Simulation summary

[LAK on r2SCAN geometries] amorphous In-Ga oxide (In:Ga = 1:1), In atom (bonded to 5 O at 2.08 to 2.17 Å), defect-free, quenched sample 8 (remark: such values missed their lab check, which had only other elements; a learned potential made the glass): ¹¹⁵In quadrupolar coupling constant C_Q = 170 MHz
[r2SCAN with semicore states] non-crystalline In–Ga–Zn oxide with [In]:[Ga]:[Zn] = 10:1:1, In atom (bonded to 6 O at 2.03 to 2.27 Å), no defects, quench #7 (remark: such values missed their lab check, which had only other elements; a learned potential made the glass): ¹¹⁵In quadrupolar coupling constant C_Q = -103 MHz
[r2SCAN] non-crystalline In–Ga–Zn oxide with [In]:[Ga]:[Zn] = 2:1:1, In atom (bonded to 6 O; 3.36 Å from the defect) at an O vacancy holding one H (charge -1; as H on metal; the missing O was bonded to 2 In and 1 Ga; nearest metals In at 2.0 Å, In at 2.1 Å, Ga at 2.1 Å, Zn at 2.7 Å and Zn at 3.2 Å) (remark: such values missed their lab check, which had only other elements; a learned potential made the glass; it may ionize in a larger cell; metals trap two of the electrons, and in HSE06 such forms are almost never as stable as charge +1): ¹¹⁵In quadrupolar coupling constant C_Q = -259 MHz, asymmetry parameter of the nuclear quadrupole interaction = 0.14
[r2SCAN with semicore states] amorphous InZnO_x (In/Zn = 2/1), In atom (bonded to 6 O at 2.08 to 2.43 Å), no defects, quench #4 (remark: such values missed their lab check, which had only other elements; a learned potential made the glass): ¹¹⁵In quadrupolar coupling constant C_Q = -290 MHz
[r2SCAN] amorphous In-Zn oxide (In:Zn = 5:1), In atom (with a share of the trapped electrons; neighbours O at 2.13, 2.19 and 2.36 Å; nearest metal Zn at 2.66 Å; 3.1 Å from the defect) at interstitial H (charge -1; as a hydroxyl; nearest metals Zn at 2.3 Å, Zn at 2.6 Å, In at 2.7 Å, In at 2.7 Å and In at 3.0 Å) (remark: such values missed their lab check, which had only other elements; a learned potential made the glass; it may ionize in a larger cell; metals trap two of the electrons, and in HSE06 such forms are almost never as stable as charge +1; includes a lasting rearrangement of the glass): ¹¹⁵In quadrupolar coupling constant C_Q = -353 MHz, asymmetry parameter of the nuclear quadrupole interaction = 0.77
[r2SCAN with semicore states] amorphous In-Ga-Zn oxide (In:Ga:Zn = 1:3:6), In atom (bonded to 5 O at 2.04 to 2.35 Å), defect-free, quenched sample 5 (remark: such values missed their lab check, which had only other elements; a learned potential made the glass): ¹¹⁵In quadrupolar coupling constant C_Q = -147 MHz
[LAK on r2SCAN geometries] non-crystalline In–Ga–Zn oxide with [In]:[Ga]:[Zn] = 3:1:1, In atom (neighbours O at 2.03, 2.24, 2.28, 2.33 and 2.33 Å; H at 1.86 Å; nearest metal Ga at 3.15 Å; 1.86 Å from the defect) at interstitial H (charge -1; as H on metal; nearest metals In at 1.9 Å, In at 1.9 Å, Ga at 3.2 Å, Ga at 3.3 Å and Ga at 3.3 Å) (remark: such values missed their lab check, which had only other elements; a learned potential made the glass; usually not the lowest form at this charge): ¹¹⁵In quadrupolar coupling constant C_Q = -241 MHz, asymmetry parameter of the nuclear quadrupole interaction = 0.81
[r2SCAN with semicore states] non-crystalline In–Ga–Zn oxide with [In]:[Ga]:[Zn] = 4:1:1, In atom (bonded to 6 O at 2.13 to 2.46 Å), no defects, quench #6 (remark: such values missed their lab check, which had only other elements; a learned potential made the glass): ¹¹⁵In quadrupolar coupling constant C_Q = 223 MHz
[HSE06 on r2SCAN geometries] amorphous In-Ga-Zn oxide (In:Ga:Zn = 1:4:1), In atom (with a share of the trapped electrons; neighbours O at 2.15, 2.16, 2.23 and 2.32 Å; nearest metal Ga at 2.97 Å; 1.83 Å from the defect) at an O vacancy (charge 0; the missing O was bonded to 1 In and 2 Ga; nearest metals Ga at 1.8 Å, In at 1.8 Å, Ga at 2.6 Å, Ga at 3.3 Å and Ga at 3.3 Å) (remark: such values missed their lab check, which had only other elements; a learned potential made the glass): ¹¹⁵In quadrupolar coupling constant C_Q = -103 MHz, asymmetry parameter of the nuclear quadrupole interaction = 0.45
[r2SCAN] non-crystalline In–Ga–Zn oxide with [In]:[Ga]:[Zn] = 3:2:1, In atom (bonded to 6 O; 3.74 Å from the defect) at an O vacancy holding one H (charge -1; as H on metal; the missing O was bonded to 2 In, 1 Ga and 1 Zn; nearest metals Ga at 2.1 Å, In at 2.1 Å, Zn at 2.5 Å, In at 2.5 Å and In at 3.6 Å) (remark: such values missed their lab check, which had only other elements; a learned potential made the glass; metals trap two of the electrons, and in HSE06 such forms are almost never as stable as charge +1; includes a lasting rearrangement of the glass; the sign means little, as η is near 1): ¹¹⁵In quadrupolar coupling constant C_Q = 143 MHz, asymmetry parameter of the nuclear quadrupole interaction = 1
[r2SCAN] amorphous InGaO_x (In/Ga = 2/1), In atom (bonded to 5 O; 3.95 Å from the defect) at interstitial H (charge +1; as a hydroxyl; nearest metals In at 2.4 Å, In at 2.4 Å, In at 2.7 Å, Ga at 2.7 Å and Ga at 2.9 Å) (remark: such values missed their lab check, which had only other elements; a learned potential made the glass; the sign means little, as η is near 1): ¹¹⁵In quadrupolar coupling constant C_Q = 193 MHz, asymmetry parameter of the nuclear quadrupole interaction = 0.94
[r2SCAN] amorphous InZnO_x (In/Zn = 1/1), In atom (with a share of the trapped electrons; neighbours O at 2.19, 2.23, 2.25, 2.36 and 2.62 Å; nearest metal Zn at 2.95 Å; 1.92 Å from the defect) at an O vacancy (charge 0; the missing O was bonded to 1 In and 3 Zn; nearest metals In at 1.9 Å, Zn at 2.0 Å, Zn at 2.3 Å, Zn at 2.4 Å and In at 2.9 Å) (remark: such values missed their lab check, which had only other elements; a learned potential made the glass; it may ionize in a larger cell): ¹¹⁵In quadrupolar coupling constant C_Q = -100 MHz, asymmetry parameter of the nuclear quadrupole interaction = 0.80
[r2SCAN with semicore states] amorphous InZnO_x (In/Zn = 1/5), In atom (bonded to 5 O at 2.08 to 2.28 Å), no defects, quench #5 (remark: such values missed their lab check, which had only other elements; a learned potential made the glass): ¹¹⁵In quadrupolar coupling constant C_Q = 384 MHz
[HSE06 on r2SCAN geometries] amorphous InGaO_x (In/Ga = 1/2), In atom (bonded to 6 O; 3.91 Å from the defect) at interstitial H (charge -1; as a hydroxyl; nearest metals Ga at 2.4 Å, Ga at 2.5 Å, Ga at 2.5 Å, In at 2.9 Å and Ga at 3.2 Å) (remark: such values missed their lab check, which had only other elements; a learned potential made the glass; metals trap two of the electrons, and in HSE06 such forms are almost never as stable as charge +1): ¹¹⁵In quadrupolar coupling constant C_Q = -167 MHz
[LAK on r2SCAN geometries] amorphous InGaO_x (In/Ga = 3/1), In atom (bonded to 6 O at 2.09 to 2.22 Å), no defects, quench #7 (remark: such values missed their lab check, which had only other elements; a learned potential made the glass): ¹¹⁵In quadrupolar coupling constant C_Q = 159 MHz
[r2SCAN with semicore states] amorphous InZnO_x (In/Zn = 1/2), In atom (bonded to 6 O at 2.06 to 2.36 Å), no defects, quench #5 (remark: such values missed their lab check, which had only other elements; a learned potential made the glass; the sign means little, as η is near 1): ¹¹⁵In quadrupolar coupling constant C_Q = 173 MHz
[LAK on r2SCAN geometries] non-crystalline In–Ga–Zn oxide with [In]:[Ga]:[Zn] = 5:1:6, In atom (bonded to 4 O at 2.02 to 2.15 Å), no defects, quench #7 (remark: such values missed their lab check, which had only other elements; a learned potential made the glass): ¹¹⁵In quadrupolar coupling constant C_Q = 266 MHz
[r2SCAN with semicore states] non-crystalline In–Ga–Zn oxide with [In]:[Ga]:[Zn] = 2:1:3, In atom (bonded to 5 O at 2.06 to 2.24 Å), no defects, quench #4 (remark: such values missed their lab check, which had only other elements; a learned potential made the glass): ¹¹⁵In quadrupolar coupling constant C_Q = -289 MHz
[r2SCAN] non-crystalline In2O3, In atom (bonded to 6 O; to 5 O without the defect; 3.44 Å from the defect) at an O vacancy holding two H (charge 0; as two H on metals; the missing O was bonded to 3 In; nearest metals In at 2.2 Å, In at 2.3 Å, In at 2.4 Å, In at 3.2 Å and In at 3.2 Å) (remark: such values missed their lab check, which had only other elements; a learned potential made the glass): ¹¹⁵In quadrupolar coupling constant C_Q = 252 MHz, asymmetry parameter of the nuclear quadrupole interaction = 0.70
[r2SCAN] amorphous InZnO_x (In/Zn = 1/3), In atom (bonded to 5 O; 3.85 Å from the defect) at an O vacancy holding one H (charge -1; as H on metal; the missing O was bonded to 3 In and 1 Zn; nearest metals In at 1.6 Å, In at 2.0 Å, Zn at 2.3 Å, In at 2.7 Å and In at 3.6 Å) (remark: such values missed their lab check, which had only other elements; a learned potential made the glass; it may ionize in a larger cell; metals trap two of the electrons, and in HSE06 such forms are almost never as stable as charge +1): ¹¹⁵In quadrupolar coupling constant C_Q = 224 MHz, asymmetry parameter of the nuclear quadrupole interaction = 0.85
[r2SCAN] non-crystalline In–Ga–Zn oxide with [In]:[Ga]:[Zn] = 2:3:1, In atom (neighbours O at 2.07, 2.19, 2.24, 2.29, 2.48 and 2.63 Å; H at 1.91 Å; nearest metal Ga at 3.20 Å; 1.91 Å from the defect) at an O vacancy holding one H (charge +1; as H on metal; the missing O was bonded to 3 In and 1 Ga; nearest metals In at 2.3 Å, In at 2.4 Å, Ga at 2.4 Å, In at 2.5 Å and Ga at 2.8 Å) (remark: such values missed their lab check, which had only other elements; a learned potential made the glass; the sign means little, as η is near 1): ¹¹⁵In quadrupolar coupling constant C_Q = -208 MHz, asymmetry parameter of the nuclear quadrupole interaction = 0.93
[HSE06 on r2SCAN geometries] amorphous In-Ga-Zn oxide (In:Ga:Zn = 1:1:4), In atom (bonded to 6 O; 2.91 Å from the defect) at interstitial H (charge +1; as a hydroxyl; nearest metals Zn at 2.4 Å, Zn at 2.4 Å, Zn at 2.4 Å, Zn at 2.6 Å and In at 2.7 Å) (remark: such values missed their lab check, which had only other elements; a learned potential made the glass; includes a lasting rearrangement of the glass): ¹¹⁵In quadrupolar coupling constant C_Q = 367 MHz
[r2SCAN] amorphous In-Ga-Zn oxide (In:Ga:Zn = 1:3:2), In atom (bonded to 6 O; 3.08 Å from the defect) at interstitial H (charge -1; as a hydroxyl; nearest metals Ga at 2.4 Å, Zn at 2.5 Å, In at 2.6 Å, Zn at 2.8 Å and Zn at 2.8 Å) (remark: such values missed their lab check, which had only other elements; a learned potential made the glass; metals trap two of the electrons, and in HSE06 such forms are almost never as stable as charge +1): ¹¹⁵In quadrupolar coupling constant C_Q = 203 MHz, asymmetry parameter of the nuclear quadrupole interaction = 0.20
[r2SCAN] amorphous InGaZnO4 (cooled at 3 K/ps), In atom (bonded to 6 O; to 5 O without the defect; 3.68 Å from the defect) at an O vacancy (charge +2; the missing O was bonded to 3 Ga; nearest metals Ga at 1.6 Å, Ga at 2.1 Å, Ga at 2.7 Å, Ga at 2.7 Å and In at 3.2 Å) (remark: such values missed their lab check, which had only other elements; a learned potential made the glass; includes a lasting rearrangement of the glass): ¹¹⁵In quadrupolar coupling constant C_Q = -193 MHz, asymmetry parameter of the nuclear quadrupole interaction = 0.21